formula & symmetry & system & method & remark & result \\
\hline
wurtzite GaN & P63mc & Mn on Ga's site next to Sn on Ga's site, in its lowest form at each charge & DD-r2SCAN & the pair may not be bound; not checked against measurements & V_rel (q = +2, EF = VBM) 7.3 Å³; relaxation volume of the defect with charge +2, electron chemical potential at the CBM 19.4 Å³; slope of defect formation energy vs. (001) biaxial tensile strain, charge state +2, Fermi level at VBM -234 meV/%; strain sensitivity of the defect formation energy under [100] uniaxial tensile stress, signed minimum over orientations (q = +2, Fermi level at VBM) -105 meV/%; maximum strain derivative of the defect formation energy over orientations, uniaxial tension along [100], charge state +2, Fermi level at the VBM -50 meV/% \\
α-Al2O3 & R-3c & La on Al's site next to La on Al's site, in its lowest form at each charge & DD-r2SCAN & not checked against measurements & V_rel (q = +1, EF = VBM) 35.3 Å³; relaxation volume of the defect with charge +1, electron chemical potential at the CBM 43.4 Å³ \\
4H-SiC & P63mc & Al on Si's site next to interstitial F, in its lowest form at each charge & r2SCAN meta-GGA & not checked against measurements & relaxation volume of the defect with charge 0 12.8 Å³; dE_f/dε for biaxial strain in the (001) plane, tension positive, q = 0 -186 meV/%; strain derivative of the defect formation energy for uniaxial stress along [100] (tensile strain positive), charge state 0, minimum over defect orientations -76 meV/%; highest slope of formation energy vs. tensile strain among defect orientations, uniaxial stress along [100], charge 0 -71 meV/% \\
monoclinic HfO2 & P21/c & Ba on Hf's site next to N on O's site, in its lowest form at each charge & r2SCAN meta-GGA & not checked against measurements & V_rel (q = +3, EF = VBM) 16.7 Å³; relaxation volume of the defect with charge +3, electron chemical potential at the CBM 19.3 Å³; slope of defect formation energy vs. (001) biaxial tensile strain, charge state +3, Fermi level at VBM -316 meV/%; linear coefficient of E_f(ε) for uniaxial stress in the [100] direction, ε > 0 in tension, charge state +3, εF at the VBM -25 meV/% \\